Calculated properties

Crystal, Symmetry, Case, Theory, Result
tungsten nitride (WN), "P6₃mc, #186", "bismuth substituting for tungsten (BiW) (site 2 of 2), substituted fraction x = 1/16", AM05, mean density of states in a window of roughly ±0.4 eV centred on EF 0.388 states/eV per atom
CrIrGa₂ intermetallic, "Fm3̄m, #225", "(110) slab, d_slab = 4.3 Å", PBEsol+DMFT, largest long-lived d-shell local moment in the paramagnetic state 4.139 μ_B; maximum equal-time d-shell moment 4.256 μ_B
IrRhNiAl₃ intermetallic, "P3m1, #156", "neutral iridium vacancy (VIr), 36-atom simulation cell", TPSS, mean density of states in a window of roughly ±0.4 eV centred on EF 0.451 states/eV per atom
scandium selenide (ScSe₅), "Cmcm, #63", -, r2SCAN+rVV10+SOC, mean density of states in a window of roughly ±0.4 eV centred on EF 0.345 states/eV per atom